Simulation summary

SCAN gives GaN a calculated largest energy gap near the Fermi level of 2.426 eV and a calculated energy of the lowest unoccupied state relative to the highest occupied state of 2.426 eV. Experiment gives it a band gap of 3.4 eV (wurtzite, at Γ). rev-vdW-DF2 predicts that loellingite FeAs₂ (100) (15.8 Å slab) (remark: doubtful) has a surface energy σ of 2.26 J m-2. PBE gives Y₂Pt₂BiSb (112̄0) in R3m (7.1 Å slab) a surface energy σ of 1.06 J m-2. PBE+D3(BJ) predicts that MgZn₃O₄ in P3m1 (remark: doubtful: it includes the strain energy of another functional's geometry) has an E_form of -1.82 eV/atom.